Computed values

HSE06 gives a C dangling bond (backed by three C, a C on a Si site of the top layer) with added NH2 near the interface of SiO2 on the polar faces of 4H-SiC (model 4) (1.1 Å into the 4H-SiC from interface 1, the Si face, (0001), of 4H-SiC against SiO2) (remark: one site in one model; shallow levels aren't counted; a lower structure may be missing; the defect moves or rebonds away from this site; its depth differs with its charge) a stable charge with the Fermi level at the VBM of 4H-SiC of 1 e and a stable charge with the Fermi level at the CBM of 4H-SiC of 0.00 e.